DFT results

Calculations on C<sub>5</sub>H<sub>8</sub>Te<sub>3</sub> in C2/c, No. 15 with r2SCAN+rVV10 yield a volume of 15.0 Å³ per atom.

Calculations on WTa<sub>3</sub>Te<sub>8</sub> in P-6m2, No. 187 with HSEsol yield a computed band gap of 0.00 eV.

Calculations on Co<sub>5</sub>In<sub>2</sub>Ni in R3m, No. 160 (+1% biaxial strain parallel to (10-10)) with GGA-PBEsol yield a lattice constant c of 48.97 Å, a density of 9.156 g/cm³, a mean distance to the nearest neighbour of 2.492 Å, a shortest distance from Co to its first shell of neighbours of 2.402 Å, a longest distance from Co to its first shell of neighbours of 2.764 Å and a strain normal to the (10-10) plane of -1.139 %.

With HSE06+D3(BJ), we obtain for C<sub>4</sub>Te<sub>6</sub> in P2<sub>1</sub>/c, No. 14 a computed band gap of 0.94 eV.

Calculations on Rh6FeIr in P-3m1 with MACE-MPA-0 (machine-learned potential) yield a formation energy of -0.02 eV per atom.

Calculations on ScSb in P6<sub>3</sub>/mmc, No. 194 (starting from the wurtzite structure) with vdW-DF2 yield a computed band gap of 0.00 eV.

With r²SCAN, we obtain for Rb<sub>2</sub>Sn<sub>2</sub>PBi in P3m1, No. 156 a shear modulus (Hill average) of 13.18 GPa, a Young's modulus (Hill average) of 33.63 GPa, an elastic constant C11 of 42.38 GPa, an elastic constant C12 of 18.95 GPa, an elastic constant C13 of 16.24 GPa and an elastic constant C33 of 38.28 GPa.

Calculations on MnAu6Ag2 in C2/m with r²SCAN yield a density of states within about 0.2 eV of the Fermi level of 0.271 states/eV per atom, a spin polarisation near the Fermi level of 3.64 % and a largest spin moment on one atom of 4.408 μB.

Calculations on Nb<sub>2</sub>Mn in I4/mmm, No. 139 with RPA@r2SCAN yield a formation energy of -0.07 eV per atom.

With DFT-LDA, we obtain for W<sub>2</sub>TiMoTe<sub>8</sub> in P3m1, No. 156 (+1.6% [1-100] uniaxial strain) a computed band gap of 0.00 eV.

Calculations on Ba<sub>2</sub>SrMnO<sub>6</sub> in Fm-3m, No. 225 with HSE yield a computed band gap of 0.00 eV.

Calculations on CaCu3PdZn2 in Fmm2 (+0.8% biaxial strain in the (001) plane) with SevenNet-0 (machine-learned potential) yield a volume of 15.8 Å³ per atom.